First-principles data

1. Ge/ZnCdS (Zn fraction 0.4375) interface on a (110) Ge substrate: HSE06 with spin–orbit coupling hole barrier from the first layer into the second 2.055 eV, calculated first layer's gap 0.716 eV, calculated second layer's gap 2.505 eV
2. β-Al0.25In0.25Ga1.5O3/β-Al0.5In0.5GaO3 interface on a (010) β-Al0.25In0.25Ga1.5O3 substrate: a dielectric-dependent hybrid with spin–orbit coupling (remark: this method failed a lab check: barrier for holes) hole barrier from the first layer into the second -0.179 eV
3. Mg0.0625Cd0.0625Zn0.875O/ZnO interface on a (10−10) GaN substrate: HSE06 with spin–orbit coupling (remark: this method failed a lab check: barrier for holes) hole barrier from the first layer into the second -0.033 eV
4. SrTiO3/CaZr0.75Hf0.25O3 interface on a (001) SrTiO3 substrate: a dielectric-dependent hybrid with spin–orbit coupling hole barrier from the first layer into the second 0.644 eV, calculated first layer's gap 3.447 eV, calculated second layer's gap 6.301 eV
5. Ge/AlAsP (P fraction 0.0625) interface on a (110) GaAs substrate: HSE06 with spin–orbit coupling hole barrier from the first layer into the second 1.294 eV, calculated first layer's gap 0.711 eV, calculated second layer's gap 1.986 eV
6. Ca0.5Pb0.5Hf0.75Ti0.25O3/BiLuO3 interface on a (001) LaAl0.25Lu0.75O3 substrate: a dielectric-dependent hybrid with spin–orbit coupling hole barrier from the first layer into the second -0.027 eV, calculated first layer's gap 3.356 eV, calculated second layer's gap 3.550 eV
7. AlN/GaN interface on a (0001) Al0.125Ga0.875N substrate: HSE06 with spin–orbit coupling (remark: this method failed a lab check: barrier for holes) hole barrier from the first layer into the second -0.538 eV; vs experiment: the interface of AlN with GaN (wurtzite): valence band offset 0.6 eV (in size, film, GaN grown on AlN, strained)
8. β-Al0.25In0.5Ga1.25O3/β-(In0.125Ga0.875)2O3 interface on a (−201) β-(In0.125Ga0.875)2O3 substrate: a dielectric-dependent hybrid with spin–orbit coupling (remark: this method failed a lab check: barrier for holes) hole barrier from the first layer into the second 0.214 eV
9. β-(In0.125Ga0.875)2O3/β-(Al0.125Ga0.875)2O3 interface on a (−201) β-Ga2O3 substrate: a dielectric-dependent hybrid with spin–orbit coupling (remark: this method failed a lab check: barrier for holes) hole barrier from the first layer into the second 0.167 eV
10. CaZrO3/KTa0.75Nb0.25O3 on CaZrO3(001): a dielectric-dependent hybrid with spin–orbit coupling hole barrier from the first layer into the second -0.413 eV, calculated first layer's gap 6.155 eV, calculated second layer's gap 3.409 eV
11. LaIn0.5Y0.5O3/SrHfO3 interface on a (001) SrHfO3 substrate: a dielectric-dependent hybrid with spin–orbit coupling hole barrier from the first layer into the second 0.525 eV, calculated first layer's gap 6.269 eV, calculated second layer's gap 6.437 eV
12. Zn0.25Cd0.5Mg0.25S/GaAs interface on a (110) GaAs substrate: HSE06 with spin–orbit coupling hole barrier from the first layer into the second -1.687 eV, calculated first layer's gap 2.842 eV, calculated second layer's gap 1.304 eV